First-principles data

Al2PAs (R3m) by PET-OMAD-S (machine-learned potential) => incompressibility 75 GPa
rock-salt ScN (Fm-3m) by LDA => maximum zone-centre phonon frequency ω_max of the modelled cell 550.6 1/cm